Relaxed structures from a DFT study of these cases:
- tetrakis(dimethylamido)hafnium adsorbed on a full inhibitor layer of phenylphosphonic acid (bound by PhPO3H2 + OH* → PC6H5O3* + H* + H2O; 3.3 per nm²) on amorphous HfO2 with 6.7 OH per nm²
- the reaction [C6H5O3P]H* + Hf(NMe2)4 → [C6H5O3P]Hf(NMe2)3* + HNMe2 (Hf(NMe2)4 = tetrakis(dimethylamido)hafnium) at a full inhibitor layer of phenylphosphonic acid (bound by PhPO3H2 + OH* → PC6H5O3* + H* + H2O; 3.3 per nm²) on amorphous HfO2 with 6.7 OH per nm²
- the reaction Hf(NMe2)4 → HfC8H24N4(H)* (in which the surface's O-H bond parts, with what it took from the surface in brackets; Hf(NMe2)4 = tetrakis(dimethylamido)hafnium) at a full inhibitor layer of phenylphosphonic acid (bound by PhPO3H2 + OH* → PC6H5O3* + H* + H2O; 3.3 per nm²) on amorphous HfO2 with 6.7 OH per nm²
- the reaction O-H* + Hf(NMe2)4 → O-Hf(NMe2)3* + HNMe2 (Hf(NMe2)4 = tetrakis(dimethylamido)hafnium) at a full inhibitor layer of phenylphosphonic acid (bound by PhPO3H2 + OH* → PC6H5O3* + H* + H2O; 3.3 per nm²) on amorphous HfO2 with 6.7 OH per nm²
- tetrakis(dimethylamido)hafnium adsorbed on a full inhibitor layer of phenylphosphonic acid (bound by PhPO3H2 + OH* → PC6H5O3* + H* + H2O; 3.3 per nm²), less one molecule per cell, on amorphous HfO2 with 6.7 OH per nm²
- the reaction Hf(NMe2)4 → HfC8H24N4(H)* (in which the surface's O-H bond parts, with what it took from the surface in brackets; Hf(NMe2)4 = tetrakis(dimethylamido)hafnium) at a full inhibitor layer of phenylphosphonic acid (bound by PhPO3H2 + OH* → PC6H5O3* + H* + H2O; 3.3 per nm²), less one molecule per cell, on amorphous HfO2 with 6.7 OH per nm²
- the reaction O-H* + Hf(NMe2)4 → O-Hf(NMe2)3* + HNMe2 (Hf(NMe2)4 = tetrakis(dimethylamido)hafnium) at a full inhibitor layer of phenylphosphonic acid (bound by PhPO3H2 + OH* → PC6H5O3* + H* + H2O; 3.3 per nm²), less one molecule per cell, on amorphous HfO2 with 6.7 OH per nm²
- the reaction [C6H5O3P]H* + Hf(NMe2)4 → [C6H5O3P]Hf(NMe2)3* + HNMe2 (Hf(NMe2)4 = tetrakis(dimethylamido)hafnium) at a full inhibitor layer of phenylphosphonic acid (bound by PhPO3H2 + OH* → PC6H5O3* + H* + H2O; 3.3 per nm²), less one molecule per cell, on amorphous HfO2 with 6.7 OH per nm²

They can include metastable forms and reference structures, such as a clean host or a free molecule. Learned potentials proposed many of the starting structures, and made any amorphous part.

A slab (C32H58Hf29N4O71P4), relaxed in r2SCAN+rVV10 with the first 49 atoms held:
198
Lattice="11.0452 0 0 -0.3012 10.8186 0 0 0 35" pbc="T T F"
H 3.936 6.808 6
O 4.147 7.473 6.655
H 0.503 1.544 7.021
H 2.618 3.776 7.005
O 1.034 0.885 7.479
O 1.971 3.436 7.627
H 6.892 8.544 7.691
O 1.544 9.102 7.869
O 9.528 8.735 8.066
Hf 3.057 7.979 8.209
H 4.377 10.627 8.22
O 2.018 6.307 8.3
O 4.565 9.685 8.311
O 6.901 8.257 8.61
Hf -0.088 9.996 8.559
O 10.165 4.413 8.75
Hf 2.333 1.742 8.914
O 4.261 1.958 8.916
Hf 1.026 4.792 8.981
H 6.879 6.044 8.958
O 9.872 0.572 9.287
O 6.962 5.309 9.578
O 7.571 2.533 9.751
Hf 8.725 8.243 9.782
O 1.72 0.124 9.932
Hf 5.617 9.168 10.042
O 1.548 3.061 10.13
Hf 8.717 4.309 10.109
O 3.958 7.954 10.117
Hf 5.618 2.347 10.356
O 9.403 6.454 10.389
O 10.53 9.066 10.431
O 5.564 0.263 10.567
Hf 8.797 1.012 10.78
O 7.66 9.826 10.836
O 0.983 5.385 10.872
O 5.046 4.194 10.951
O 6.887 7.56 10.973
O 9.74 2.813 11.216
Hf 6.206 5.764 11.69
O 1.466 8.172 11.661
Hf 0.733 10.249 11.7
Hf -0.152 6.857 11.828
Hf 0.517 3.438 11.92
O 7.726 4.499 11.956
O 4.279 2.079 12.061
O 6.846 1.814 12.203
Hf 3.387 7.977 12.179
O 5.192 9.052 12.168
O 10.054 0.162 12.212
O 1.053 1.49 12.335
O 4.148 6.124 12.355
O 2.862 10.202 12.545
O 10.282 5.02 12.638
Hf 5.246 0.322 12.668
O 9.369 8.088 12.733
Hf 3.976 3.92 12.831
Hf 7.327 8.728 12.782
O 2.055 4.029 13.25
Hf 7.572 3.143 13.523
O 6.698 6.914 13.458
O 5.786 4.387 13.627
O 6.733 10.506 13.583
O 0.507 9.836 13.73
O 0.398 6.82 13.914
Hf 10.865 1.049 13.963
O 8.95 1.78 14.061
O 0.03 3.134 14.203
O 2.989 8.162 14.232
H 5.719 4.833 14.54
O 4.479 0.255 14.599
O 8.183 4.81 14.616
Hf 10.021 8.548 14.648
Hf 2.382 10.172 14.613
Hf 10.156 5.028 14.662
O 3.904 2.866 14.779
O 7.921 8.704 14.856
O 1.751 1.147 14.978
O 6.644 2.051 14.959
O 3.275 5.4 15.213
O 9.65 10.484 15.245
Hf 8.01 0.37 15.276
Hf 1.93 3.206 15.283
Hf 1.938 6.838 15.264
Hf 7.443 6.646 15.356
O 9.484 6.774 15.558
O 0.811 5.079 15.948
Hf 5.012 1.671 15.995
O 5.864 5.538 15.951
O 0.678 8.433 15.964
O 6.42 0.085 16.535
O 9.562 4.043 16.671
O 2.867 9.707 16.666
O 0.449 2.466 16.752
O 9.046 1.567 16.863
H 0.511 4.962 16.859
H 0.643 8.74 16.88
Hf 4.242 5.517 17.039
H 0.465 0.016 17.07
O 2.975 3.769 17.146
P 10.043 2.674 17.207
O 2.576 6.836 17.271
O 7.401 7.451 17.303
H 6.15 10.252 17.29
O 5.965 2.702 17.5
O 3.635 1.132 17.576
H 8.162 4.242 17.644
H 2.82 7.672 17.689
H 2.913 3.166 17.896
O 4.986 7.229 18.001
H 9.102 10.028 18.043
P 2.933 10.525 17.962
C 0.163 10.422 18.071
O 7.539 4.462 18.392
P 6.36 7.814 18.354
O 6.218 9.329 18.53
P 6.222 3.662 18.634
C 10.015 9.978 18.624
O 5.067 4.646 18.769
H 4.893 9.682 18.784
C 1.356 10.331 18.799
H 0.371 4.567 18.918
C 10.134 2.822 18.996
O 3.887 9.914 19.008
H 6.357 0.845 19.255
H 8.883 1.146 19.416
H 8.793 6.447 19.356
C 10.901 3.851 19.554
C 9.493 1.928 19.843
C 9.981 9.511 19.932
C 6.901 7.252 19.971
H 2.642 5.198 20.123
C 1.313 9.864 20.117
C 6.354 1.393 20.188
C 6.341 2.786 20.173
C 8.15 6.677 20.196
H 3.474 6.75 20.228
H 2.122 2.162 20.442
H 1.709 6.688 20.366
H 9.042 9.19 20.367
C 2.64 6.163 20.635
H 3.494 3.255 20.728
C 0.103 9.48 20.683
H 2.231 9.786 20.685
C -0.027 3.971 20.929
H 5.12 8.03 20.892
H 3.696 1.526 20.98
C 2.986 2.356 21.098
C 6.081 7.556 21.063
C 9.633 2.031 21.223
C 6.363 0.714 21.399
C 6.347 3.503 21.37
H 6.322 4.587 21.358
H 0.562 4.778 21.352
H 6.065 10.447 21.402
C 8.568 6.408 21.494
H 9.534 5.95 21.658
H 0.075 9.137 21.711
C 10.391 3.055 21.769
H 9.133 1.317 21.866
N 2.747 5.983 22.068
H 1.113 1.005 22.431
C 6.497 7.281 22.357
N 2.584 2.519 22.482
H 1.797 7.821 22.521
H 3.566 7.895 22.535
C 6.367 1.428 22.593
C 6.368 2.821 22.577
C 7.747 6.708 22.574
H 10.52 3.141 22.841
C 2.705 7.251 22.771
H 2.705 0.481 23.014
C 1.988 1.321 23.017
H 5.853 7.519 23.195
Hf 2.714 4.362 23.309
H 0.144 6.182 23.326
H 6.368 0.901 23.54
H 6.365 3.382 23.502
H 8.079 6.495 23.584
H 2.693 7.1 23.858
H 1.659 1.475 24.049
H 10.033 5.084 24.095
C -0.038 5.585 24.223
N 1.03 4.639 24.437
N 4.192 4.293 24.733
H 4.612 6.349 24.817
H 4.038 2.208 24.946
H -0.145 6.28 25.072
H 5.976 5.311 25.245
C 4.881 5.417 25.321
C 4.506 3.067 25.434
H 5.592 2.873 25.461
H 10.95 3.275 25.608
C 0.826 3.879 25.651
H 1.66 3.194 25.83
H 4.643 5.535 26.39
H 4.168 3.095 26.483
H 0.745 4.532 26.533

A slab (C24H34Hf28O71P4), relaxed in r2SCAN+rVV10 with the first 49 atoms held:
161
Lattice="11.0452 0 0 -0.3012 10.8186 0 0 0 32.5" pbc="T T F"
H 3.936 6.808 6
O 4.147 7.473 6.655
H 0.503 1.544 7.021
H 2.618 3.776 7.005
O 1.034 0.885 7.479
O 1.971 3.436 7.627
H 6.892 8.544 7.691
O 1.544 9.102 7.869
O 9.528 8.735 8.066
Hf 3.057 7.979 8.209
H 4.377 10.627 8.22
O 2.018 6.307 8.3
O 4.565 9.685 8.312
O 6.901 8.257 8.61
Hf -0.088 9.996 8.559
O 10.165 4.413 8.75
Hf 2.333 1.742 8.914
O 4.261 1.958 8.916
Hf 1.026 4.792 8.981
H 6.879 6.044 8.958
O 9.872 0.572 9.287
O 6.962 5.309 9.578
O 7.571 2.533 9.751
Hf 8.725 8.243 9.782
O 1.72 0.124 9.932
Hf 5.617 9.168 10.042
O 1.548 3.061 10.13
Hf 8.717 4.309 10.109
O 3.958 7.954 10.117
Hf 5.618 2.347 10.356
O 9.403 6.454 10.389
O 10.53 9.066 10.431
O 5.564 0.263 10.567
Hf 8.797 1.012 10.78
O 7.66 9.826 10.836
O 0.983 5.385 10.872
O 5.046 4.194 10.951
O 6.887 7.56 10.973
O 9.74 2.813 11.216
Hf 6.206 5.764 11.69
O 1.466 8.172 11.661
Hf 0.733 10.249 11.7
Hf -0.152 6.857 11.828
Hf 0.517 3.438 11.92
O 7.726 4.499 11.956
O 4.279 2.079 12.061
O 6.846 1.814 12.203
Hf 3.387 7.977 12.179
O 5.192 9.052 12.168
O 10.053 0.163 12.217
O 1.051 1.487 12.331
O 4.151 6.126 12.355
O 2.866 10.205 12.535
O 10.278 5.025 12.634
Hf 5.255 0.323 12.665
O 9.367 8.088 12.733
Hf 3.978 3.92 12.825
Hf 7.328 8.728 12.783
O 2.058 4.034 13.241
Hf 7.574 3.142 13.524
O 6.696 6.912 13.459
O 5.789 4.386 13.624
O 6.738 10.509 13.586
O 0.507 9.834 13.738
O 0.393 6.821 13.918
Hf 10.866 1.051 13.966
O 8.952 1.782 14.074
O 0.03 3.141 14.182
O 2.975 8.165 14.233
H 5.72 4.822 14.54
O 4.491 0.257 14.598
O 8.182 4.799 14.621
Hf 2.389 10.188 14.593
Hf 10.154 5.029 14.655
Hf 10.013 8.548 14.653
O 3.91 2.873 14.768
O 7.917 8.703 14.858
O 1.767 1.16 14.951
O 6.648 2.056 14.969
O 3.256 5.397 15.217
Hf 8.011 0.373 15.285
Hf 1.932 3.218 15.268
Hf 1.926 6.849 15.279
O 9.649 10.487 15.253
Hf 7.436 6.639 15.354
O 9.469 6.766 15.549
Hf 5.009 1.68 15.991
O 0.802 5.078 15.954
O 5.865 5.517 15.959
O 0.622 8.383 16.005
O 6.419 0.089 16.545
O 2.795 9.712 16.646
O 0.437 2.435 16.695
O 9.569 4.046 16.697
H 0.439 4.969 16.844
O 9.03 1.575 16.887
H 0.605 8.724 16.908
Hf 4.235 5.502 17.036
O 2.984 3.741 17.134
H 0.108 10.783 17.082
P 10.052 2.667 17.203
O 2.576 6.823 17.282
O 7.391 7.444 17.299
H 6.143 10.254 17.296
O 5.935 2.711 17.517
O 3.649 1.113 17.569
H 8.101 4.205 17.746
H 2.825 7.644 17.725
H 2.938 3.128 17.877
P 2.901 10.519 17.946
O 4.976 7.215 17.992
C 0.128 10.44 18.109
H 9.059 10.084 18.159
P 6.348 7.798 18.352
O 7.527 4.364 18.54
O 6.202 9.31 18.544
P 6.155 3.629 18.692
C 9.986 10.055 18.719
H 0.857 4.174 18.821
O 5.033 4.65 18.793
H 4.853 9.647 18.765
C 1.335 10.387 18.814
C 10.244 2.797 18.991
O 3.843 9.857 18.971
H 6.308 0.806 19.226
H 8.842 6.581 19.306
H 8.683 1.431 19.489
C 0.197 3.636 19.497
C 9.443 2.094 19.88
C 6.891 7.194 19.952
C 9.98 9.669 20.053
C 6.236 1.316 20.177
C 6.17 2.707 20.214
C 8.178 6.7 20.154
C 1.317 10.019 20.164
H 9.049 9.374 20.524
H 2.245 9.975 20.717
C 0.119 9.677 20.779
C 0.381 3.769 20.866
H 5.026 7.721 20.889
C 6.031 7.341 21.045
H 1.166 4.414 21.244
C 9.617 2.228 21.252
H 5.978 10.323 21.317
C 6.224 0.587 21.359
C 6.086 3.373 21.438
C 8.602 6.355 21.432
H 6.028 4.455 21.464
H 9.599 5.954 21.574
C 10.609 3.065 21.746
H 0.116 9.395 21.825
H 8.977 1.674 21.929
C 6.459 7.005 22.322
C 7.747 6.512 22.516
C 6.142 1.25 22.578
C 6.076 2.641 22.616
H 10.751 3.166 22.816
H 5.788 7.121 23.165
H 6.13 0.684 23.502
H 8.08 6.243 23.512
H 6.012 3.156 23.568

A slab (C32H58Hf29N4O71P4), relaxed in r2SCAN+rVV10 with the first 49 atoms held:
198
Lattice="11.0452 0 0 -0.3012 10.8186 0 0 0 35" pbc="T T F"
H 3.936 6.808 6
O 4.147 7.473 6.655
H 0.503 1.544 7.021
H 2.618 3.776 7.005
O 1.034 0.885 7.479
O 1.971 3.436 7.627
H 6.892 8.544 7.691
O 1.544 9.102 7.869
O 9.528 8.735 8.066
Hf 3.057 7.979 8.209
H 4.377 10.627 8.22
O 2.018 6.307 8.3
O 4.565 9.685 8.311
O 6.901 8.257 8.61
Hf -0.088 9.996 8.559
O 10.165 4.413 8.75
Hf 2.333 1.742 8.914
O 4.261 1.958 8.916
Hf 1.026 4.792 8.981
H 6.879 6.044 8.958
O 9.872 0.572 9.287
O 6.962 5.309 9.578
O 7.571 2.533 9.751
Hf 8.725 8.243 9.782
O 1.72 0.124 9.932
Hf 5.617 9.168 10.042
O 1.548 3.061 10.13
Hf 8.717 4.309 10.109
O 3.958 7.954 10.117
Hf 5.618 2.347 10.356
O 9.403 6.454 10.389
O 10.53 9.066 10.431
O 5.564 0.263 10.567
Hf 8.797 1.012 10.78
O 7.66 9.826 10.836
O 0.983 5.385 10.872
O 5.046 4.194 10.951
O 6.887 7.56 10.973
O 9.74 2.813 11.216
Hf 6.206 5.764 11.69
O 1.466 8.172 11.661
Hf 0.733 10.249 11.7
Hf -0.152 6.857 11.828
Hf 0.517 3.438 11.92
O 7.726 4.499 11.956
O 4.279 2.079 12.061
O 6.846 1.814 12.203
Hf 3.387 7.977 12.179
O 5.192 9.052 12.168
O 10.081 0.151 12.192
O 1.057 1.503 12.311
O 4.141 6.113 12.402
O 2.891 10.215 12.465
Hf 5.289 0.319 12.648
O 10.263 5.022 12.618
O 9.385 8.08 12.742
Hf 3.989 3.884 12.839
Hf 7.352 8.716 12.78
O 2.07 4.107 13.29
O 6.709 6.912 13.446
Hf 7.594 3.147 13.535
O 6.771 10.52 13.53
O 5.772 4.393 13.662
O 0.534 9.825 13.745
Hf 10.864 1.041 13.949
O 0.419 6.802 13.927
O 8.955 1.749 13.999
O 0.016 3.152 14.183
O 2.919 8.169 14.229
H 5.685 4.866 14.549
Hf 2.409 10.289 14.488
O 4.495 0.37 14.562
Hf 10.111 5.061 14.634
O 8.134 4.804 14.651
Hf 10.055 8.497 14.678
O 3.879 2.922 14.844
O 1.744 1.236 14.863
O 7.927 8.73 14.851
O 6.734 2.108 15.037
Hf 8.045 0.309 15.242
Hf 1.874 3.266 15.25
O 9.696 10.445 15.219
Hf 7.377 6.683 15.386
Hf 1.97 6.815 15.374
O 9.432 6.757 15.534
O 3.009 5.117 15.86
Hf 5.09 1.713 16.026
O 0.644 5.139 16.013
O 5.773 5.799 16.036
O 0.536 8.124 16.168
O 6.025 10.647 16.251
O 2.247 9.964 16.527
H 0.991 8.873 16.6
O 9.523 3.984 16.734
O 9.168 1.482 16.751
O 0.524 2.542 16.789
H 0.131 4.952 16.819
O 3.141 7.367 16.986
H 6.157 10.274 17.141
P 10.08 2.616 17.203
O 3.643 1.188 17.432
O 7.582 7.535 17.394
H 3.363 8.215 17.416
H -0.112 10.481 17.449
Hf 4.247 5.628 17.458
O 4.949 3.599 17.556
H 7.971 4.1 17.657
O 6.472 1.774 17.754
P 2.795 10.632 17.81
P 6.134 3.081 18.41
O 7.275 4.157 18.371
O 3.817 9.704 18.424
C 0.128 10.521 18.505
O 5.434 6.935 18.59
P 6.669 7.816 18.57
H 1.098 8.202 18.586
O 6.236 9.329 18.557
H 5.205 9.487 18.558
H 1.186 5.848 18.802
C 1.435 10.754 18.932
C 10.068 2.623 18.99
H 10.093 7.028 18.975
H 0.916 3.631 19.143
H 9.167 10.113 19.11
H 8.255 1.508 19.176
O 3.329 5.275 19.175
H 2.582 7.707 19.389
C 10.176 10.326 19.443
C 1.495 7.73 19.48
N 0.954 6.378 19.638
C 9.009 2.072 19.709
C 0.043 3.266 19.679
H 5.862 0.634 19.76
C 10.548 6.486 19.813
H 10.101 5.501 19.889
C 5.856 2.754 20.145
H 7.577 5.516 20.068
C 7.454 7.654 20.177
C 2.024 0.044 20.289
H 2.99 2.913 20.304
H 1.201 8.323 20.343
H 3.959 8.721 20.4
C 5.854 1.403 20.522
H 3.047 0.197 20.612
H 7.445 9.76 20.61
C 7.683 6.383 20.704
H 10.356 7.035 20.734
C 10.465 10.443 20.797
H 5.792 4.789 20.862
C 7.643 8.767 20.998
C 8.944 2.213 21.084
C -0.048 3.438 21.052
C 5.849 3.741 21.129
Hf 2.686 5.795 21.101
C 0.704 10.743 21.221
C 2.884 2.768 21.382
C 4.312 8.504 21.404
H 5.379 8.747 21.435
H 9.682 10.317 21.529
H 8.133 1.76 21.633
H 1.945 2.234 21.556
H 0.732 3.974 21.574
H 3.687 2.114 21.726
C 9.923 2.926 21.757
N 4.073 7.137 21.784
C 5.889 1.052 21.864
C 8.055 6.225 22.03
H 5.892 0.006 22.146
N 2.894 4.024 22.095
H 3.813 9.21 22.095
H 1.22 0.029 22.278
C 8.035 8.608 22.322
H 8.219 5.227 22.418
C 5.921 3.383 22.468
H 1.953 8.47 22.451
N 1.362 6.457 22.642
H 0.208 8.251 22.624
C 5.945 2.045 22.839
H 9.864 3.062 22.832
C 8.228 7.338 22.844
C 1.193 7.861 22.941
H 10.382 5.892 22.974
H 8.16 9.479 22.955
C 4.53 6.922 23.145
H 5.936 4.16 23.223
H 5.604 7.13 23.238
H 0.534 4.661 23.375
C 0.349 5.733 23.372
C 2.842 3.766 23.516
H 4.366 5.89 23.458
H 1.995 3.106 23.767
H 6 1.773 23.887
H 3.745 3.244 23.864
H 8.517 7.215 23.881
H 3.997 7.572 23.859
H 1.261 8.055 24.027
H 2.727 4.691 24.081
H 0.325 6.055 24.428

A slab (C30H51Hf29N3O71P4), relaxed in r2SCAN+rVV10 with the first 49 atoms held:
188
Lattice="11.0452 0 0 -0.3012 10.8186 0 0 0 35" pbc="T T F"
H 3.936 6.808 6
O 4.147 7.473 6.655
H 0.503 1.544 7.021
H 2.618 3.776 7.005
O 1.034 0.885 7.479
O 1.971 3.436 7.627
H 6.892 8.544 7.691
O 1.544 9.102 7.869
O 9.528 8.735 8.066
Hf 3.057 7.979 8.209
H 4.377 10.627 8.22
O 2.018 6.307 8.3
O 4.565 9.685 8.311
O 6.901 8.257 8.61
Hf -0.088 9.996 8.559
O 10.165 4.413 8.75
Hf 2.333 1.742 8.914
O 4.261 1.958 8.916
Hf 1.026 4.792 8.981
H 6.879 6.044 8.958
O 9.872 0.572 9.287
O 6.962 5.309 9.578
O 7.571 2.533 9.751
Hf 8.725 8.243 9.782
O 1.72 0.124 9.932
Hf 5.617 9.168 10.042
O 1.548 3.061 10.13
Hf 8.717 4.309 10.109
O 3.958 7.954 10.117
Hf 5.618 2.347 10.356
O 9.403 6.454 10.389
O 10.53 9.066 10.431
O 5.564 0.263 10.567
Hf 8.797 1.012 10.78
O 7.66 9.826 10.836
O 0.983 5.385 10.872
O 5.046 4.194 10.951
O 6.887 7.56 10.973
O 9.74 2.813 11.216
Hf 6.206 5.764 11.69
O 1.466 8.172 11.661
Hf 0.733 10.249 11.7
Hf -0.152 6.857 11.828
Hf 0.517 3.438 11.92
O 7.726 4.499 11.956
O 4.279 2.079 12.061
O 6.846 1.814 12.203
Hf 3.387 7.977 12.179
O 5.192 9.052 12.168
O 10.083 0.151 12.187
O 1.066 1.504 12.34
O 4.132 6.112 12.4
O 2.877 10.2 12.526
O 10.28 5.012 12.645
Hf 5.258 0.316 12.66
O 9.384 8.086 12.727
Hf 3.981 3.882 12.847
Hf 7.341 8.729 12.768
O 2.057 4.082 13.286
O 6.725 6.916 13.425
Hf 7.579 3.156 13.531
O 6.755 10.526 13.535
O 5.767 4.399 13.659
O 0.534 9.825 13.733
O 0.416 6.817 13.912
Hf 10.859 1.033 13.953
O 8.948 1.762 13.99
O 0.031 3.129 14.231
O 2.974 8.146 14.232
H 5.689 4.92 14.533
O 4.462 0.367 14.559
O 8.143 4.824 14.646
Hf 10.055 8.514 14.643
Hf 2.405 10.214 14.58
Hf 10.117 5.049 14.671
O 3.856 2.868 14.819
O 7.928 8.726 14.834
O 1.698 1.146 14.984
O 6.729 2.129 15.057
Hf 8.029 0.335 15.241
O 9.668 10.444 15.202
Hf 1.877 3.216 15.268
Hf 1.976 6.781 15.3
Hf 7.411 6.71 15.363
O 9.474 6.781 15.55
O 3.045 5.108 15.698
O 5.74 5.854 15.888
Hf 5.091 1.696 16.041
O 0.679 5.149 16.021
O 0.682 8.295 16.017
O 6.021 10.687 16.249
O 9.207 1.501 16.734
O 9.522 4 16.69
O 2.798 9.882 16.655
O 0.539 2.605 16.885
H 0.279 4.998 16.89
H 0.67 8.584 16.939
O 3.027 7.29 17.007
H 0.074 10.592 17.032
H 3.139 8.248 17.149
H 6.062 10.139 17.078
P 10.077 2.652 17.225
O 5.091 3.633 17.323
Hf 4.274 5.613 17.275
O 3.521 1.372 17.447
O 7.518 7.492 17.359
H 8.091 4.118 17.516
O 6.45 1.76 17.836
P 2.865 10.78 17.908
C 0.129 10.443 18.103
O 7.377 4.188 18.229
P 6.204 3.164 18.309
O 6.004 9.252 18.343
H 9.12 9.849 18.27
H 1.032 6.402 18.47
O 5.406 6.801 18.546
P 6.543 7.829 18.48
H 4.814 9.747 18.654
C 10.042 10.057 18.802
C 1.329 10.65 18.787
O 3.337 4.98 18.922
O 3.877 10.219 18.919
C 9.913 2.701 19.014
H 8.453 1.136 19.118
H 0.273 4.324 19.25
H 0.812 8.002 19.182
H 10.563 6.804 19.319
C 0.612 6.93 19.329
C 9.017 1.867 19.681
C 10.601 3.674 19.739
H 8.208 5.832 19.903
H 5.448 0.999 19.951
C 5.798 3.116 20.046
C 7.309 7.782 20.106
C 10.084 9.971 20.188
C 1.361 10.569 20.178
H 3.509 8.146 20.286
H 2.584 2.379 20.465
H 6.11 5.206 20.463
N 1.209 6.427 20.541
C 5.55 1.858 20.599
C 7.981 6.652 20.576
H 6.564 9.727 20.617
H 9.2 9.686 20.737
H 2.296 10.714 20.701
Hf 2.92 5.368 20.779
C 5.934 4.225 20.881
C 0.202 10.272 20.876
C 7.055 8.836 20.989
C 8.831 1.988 21.051
C 10.382 3.822 21.1
C 3.784 8.161 21.344
H 4.723 8.721 21.423
C 2.282 2.455 21.514
H 8.147 1.321 21.56
H 1.235 2.129 21.579
H -0.112 4.583 21.633
C 0.673 7.039 21.739
C 9.502 2.973 21.761
H 10.625 7.006 21.753
H 0.962 8.091 21.836
C 8.323 6.556 21.919
N 3.896 6.82 21.878
H 3.016 8.747 21.876
C 5.47 1.71 21.978
N 2.454 3.8 22.007
H 0.214 10.247 21.959
H 2.887 1.735 22.088
C 5.882 4.063 22.258
H 8.807 5.657 22.276
C 7.43 8.751 22.323
H 5.277 0.727 22.398
H 1.031 6.52 22.635
C 5.657 2.806 22.81
H 9.34 3.078 22.829
C 8.047 7.6 22.795
H 6.028 4.926 22.894
H 7.226 9.578 22.995
C 4.187 6.851 23.29
C 2.061 3.893 23.391
H 1.022 3.555 23.546
H 5.161 7.32 23.501
H 4.206 5.844 23.713
H 2.137 4.918 23.764
H 8.319 7.516 23.841
H 5.622 2.686 23.886
H 3.429 7.429 23.85
H 2.699 3.262 24.032
